## BCl3 + bare diamond(100)-(2×1) symmetric-dimer system, intact molecule, surface coverage 0.99 nm^-2
r²SCAN+rVV10 results
remark: a lower magnetic state wasn't used; at best metastable, as a reacted form is lower in r2SCAN+rVV10
minimum nonbonded B(ads)···C(surf) distance: 3.25 Å
largest change in boron-chlorine bond length on adsorption: 0.005 Å